Q: What does DFT (PBE) give for zinc-blende gallium nitride (+2.4% equibiaxial strain in (110), other strain components zero)?
A: The min. optical phonon freq. at Γ (imag. as negative) is 478.1 cm⁻¹.